Calculated properties

Zr(SeO3)2 (P21/c) by r2SCAN shifted to the HSE06 gap → n at 589 nm along the indicatrix axis 8° from the crystallographic c axis 1.79, b-axis refractive index at 589 nm 1.92, n(589 nm) nearly ⊥ bc 1.95
Sc4PdGaAl2 (R-3m) by r2SCAN → average Bader charge of Sc 1.43 e, average Bader charge of Pd -1.84 e, average Bader charge of Ga -1.52 e, average Bader charge of Al -1.17 e